First-principles data

With GGA-PBE, we obtain for Al₂GaIn₃N₆ (Cm, no. 8) ((100) biaxial strain, ε = -1%) an atomic volume of 13.2 Å³/atom.
Calculations on ordered Hg₀.₅Cd₀.₅S (P4/mmm, no. 123) with GGA-PBE yield an atomic volume of 21.4 Å³/atom.